{"formula": "clean Mo(110)", "case": "inhibitor layer of butanal (bound by butanal → C4H7O* + ½ H2), lateral cell area: 1.54 nm²", "xc": "RPBE//r2SCAN+rVV10", "remark": "r2SCAN+rVV10 missed its lab check on layers' densities and losses", "ΔE per molecule added, θ = 4.6 → 5.2 nm⁻² [eV]": 1.03, "ΔE per molecule added, θ = 5.2 → 5.9 nm⁻² [eV]": 2.10, "ΔE per molecule added, θ = 5.9 → 6.5 nm⁻² [eV]": 2.38}
{"formula": "gas-phase ion-pair formation e⁻ + Zr(CH2Ph)Cl3 → Zr(CH2Ph)Cl2⁺ (rearranged) + Cl⁻ + e⁻", "xc": "r2SCAN-D4//ωB97X-D3(BJ)", "remark": "not checked against measurements", "thermodynamic threshold (T = 0 K) [eV]": 7.17}
{"formula": "bare m-HfO₂(001) surface", "case": "ordered monolayer of the phosphonic acid C4H11O3P (R-PO(OH)2 → RPO3H* + H*, R = butyl, H* on a surface anion)", "xc": "optB88-vdW on rev-vdW-DF2 geometries", "remark": "this kind of calculation missed its lab check; at one density or more, includes a rearrangement of the surface; at one density or more, protons moved, so the layer isn't quite the equation's product", "most favorable packing density by energy per molecule (2.53 or 3.79) [molecules/nm²]": 2.53}
{"formula": "Al(NMe2)3 adsorbed on bare Ir(111)", "case": "coverage 0.98 per nm², intact", "xc": "r2SCAN+rVV10", "distortion energy of the surface on adsorption [eV]": 0.34, "E_def(adsorbate) [eV]": 2.39, "ΔE_int of the deformed adsorbate and slab [eV]": -6.62, "nonlocal vdW term of the adsorption energy [eV]": -1.15}
{"formula": "reaction Si2H6* → 2 SiH3* on Si-terminated tetragonal MoSi2(112) precovered with 7.3 O per nm²", "case": "simulation cell of 1.24 nm² in the surface plane", "xc": "r2SCAN+rVV10//rev-vdW-DF2", "remark": "the same calculation in rev-vdW-DF2 missed its lab check on clean surfaces' barriers; the surface itself rearranges; the layer rearranges into a lower form than its reference; the layer has a lower arrangement that the search missed; counts from the reactant's rearranged layer; may include a further rebuilding of the surface; DFT didn't follow the whole path", "intrinsic activation energy of the surface step, from the adsorbed reactant [eV]": 0.49, "transition-state energy relative to the separately adsorbed products [eV]": 2.16}
{"formula": "bare Ru(0001)", "case": "inhibitor layer of iodoethane (bound by EtI → C2H4* + I* + ½ H2), 1.57 nm² cell", "xc": "optB88-vdW//r2SCAN+rVV10", "remark": "r2SCAN+rVV10 missed its lab check on layers' densities and losses; the first product reacted further", "saturation coverage θ_sat (filled until no sites remain or further molecules gain over 1.9 eV less than the first) [molecules per nm²]": 2.5}
{"formula": "amorphous InGaZnO_x (In/Ga/Zn molar ratio 3/1/2)", "case": "Ga atom (bonded to 4 O; 3.70 Å from the defect) at an O vacancy holding one H (charge +1; as H on metal; the missing O was bonded to 3 In and 1 Zn; nearest metals Zn at 1.8 Å, In at 2.1 Å, In at 2.5 Å, In at 2.6 Å and Zn at 3.6 Å)", "xc": "DFT-r2SCAN", "remark": "not checked against measurements; a learned potential made the glass; without the cell's charged background, about 0.2 eV higher per unit of positive charge; with the core hole its sign may differ", "initial-state Ga 1s core-level shift (CLS) from the mean Ga binding energy in the defect-free film [eV]": 0.11, "Ga 1s binding energy shift in the initial-state approximation, relative to the same atom without the defect [eV]": 0.16}
{"formula": "intermediate in the aqueous cleavage of the Si-F bond of Si(SiH3)3-F (a cluster model of silicon after a halogen's etch) by HO2⁻ (keeping its O-O bond)", "case": "3 further explicit waters, etchant at 1 mol/L, associative path; at this point: adduct", "xc": "B3LYP-D4/C-PCM", "Si-F bond distance (bond to the leaving group) [Å]": 1.825, "Si–O distance to the incoming group [Å]": 1.848, "angle between the newly formed bond and the leaving-group bond [°]": 175}
{"formula": "4H-silicon carbide", "case": "defect pair of N on the C site and a Si vacancy (N_C–V_Si), 4H polytype, charge -1, spin 1, on the hexagonal site of C and the quasi-cubic site of Si, about Cs symmetry, nucleus: Si with 4 C at 1.82 to 1.90 Å, 1.82 Å from the atom with the most spin, mean of 2 alike, the lower in isotropic coupling's size of 2 such", "xc": "r2SCAN on HSE06 geometries", "remark": "the isotropic part lacks core polarization", "isotropic ²⁹Si hyperfine parameter A_iso [MHz]": 13.4, "b(²⁹Si) (A∥ = a + 2b) [MHz]": 0.10}
{"formula": "single K adatom on suspended graphene with a tetravacancy made by removing one C atom and its three neighbours, each of its 6 edge atoms terminated by one H", "xc": "r2SCAN+rVV10", "remark": "this method missed its lab check", "E_ads at the most favorable site, referenced to the isolated atom, positive for binding [eV]": 1.92, "energy of the transition state for crossing the sheet, with the free atom as zero [eV]": -0.47, "E_f at the lowest-energy site (μ_K = bulk K) [eV]": -1.00, "transition-state energy for passing through the sheet, relative to bulk K [eV]": 0.45, "energy at the most stable site relative to an adatom on the pristine sheet [eV]": -0.46, "ΔETS for passing through the sheet (ref. adatom on pristine sheet) [eV]": 0.98}
{"formula": "amorphous InGaZnO4 of low density (4.75 g/cm³)", "case": "O atom (bonded to 3 In; 3.19 Å from the defect) at interstitial H (charge -1; as a hydroxyl; nearest metals In at 2.7 Å, In at 2.8 Å, In at 2.8 Å, Ga at 2.8 Å and Ga at 2.9 Å)", "xc": "HSE06 on r2SCAN geometries", "remark": "such values missed their lab check; a learned potential made the glass; it may ionize in a larger cell; metals trap two of the electrons, and in HSE06 such forms are almost never as stable as charge +1; includes a lasting rearrangement of the glass", "C_Q(¹⁷O) [MHz]": 5.76}
{"formula": "bare Si(100), with buckled dimers (p(2×2))", "case": "Cl atom (in BCl2; bonded to B; one of 2 alike) of reacted BCl3 (split into BCl2 (on Si) and Cl (on Si)), coverage 0.85 per nm²", "xc": "PBEsol ΔSCF on r2SCAN+rVV10 geometries", "remark": "not checked against measurements; other products may be lower", "Cl 2p3/2 CLS vs. B-bonded Cl in gas-phase BCl₃ [eV]": -1.94}
{"formula": "Si–O bond rupture in the Si(NH₂)₂(OH)-OSiH₃ cluster model of silicon oxynitride on reaction with H2O in aqueous medium", "case": "+3 explicit H2O, pure H2O, associative", "xc": "B3LYP-D4/C-PCM", "remark": "this method missed its lab check; probably overstates the barrier, as another protonated group would leave first", "Gibbs free energy rise ΔG (25 °C, between the two barrier-defining points of ωB97M-V) [kJ mol⁻¹]": 74.4}
{"formula": "gaseous InH(NMe2)2", "case": "name: bis(dimethylamido)hydridoindium", "xc": "B2GP-PLYP-D3(BJ)//ωB97X-D3(BJ)", "remark": "not checked against measurements", "vertical ionization potential [eV]": 7.55, "adiabatic ionization potential [eV]": 7.11, "electron affinity (adiabatic) [eV]": 0.52, "vertical detachment energy (VDE) of the anion [eV]": 1.52}
{"formula": "SiH₃SiHSiH₃(ads) on TiSi(210) (Si-term., b < c < a)", "xc": "rev-vdW-DF2", "remark": "this method missed its lab check", "formation energy referenced to gas-phase SiH₄ and H₂ [eV]": -2.16}
{"formula": "reaction of H₃O⁺(aq) with the low-k SiOCH model cluster Si(OSiH₃)₃-CH₃ that hydrolyzes the Si–C bond", "case": "3 additional explicit water molecules, 1 M etchant, direct pathway without adduct formation", "xc": "ωB97M-V/SMD//B3LYP-D4", "remark": "this method missed its lab check; probably too high, as the hydronium must stay beside the bond", "Gibbs free energy barrier at 25 °C (largest rise from the reactants or any preceding minimum) [kJ mol⁻¹]": 200.7, "lg(k/s⁻¹) per bond from Eyring theory at 25 °C and c(etchant) = 1 mol/L": -22.4, "decimal logarithm of the second-order Eyring rate coefficient per bond in dm³ mol⁻¹ s⁻¹ at 25 °C and infinite dilution": -22.4}